DFT results

DD-RSH-CAM predicts that Ag incorporated on the Y sublattice (Ag_Y) in YAG (Al5Y3O12) (space group Ia-3d) has a FWHM at 300 K of the luminescence from electron capture by a centre of charge -1 of 0.77 eV.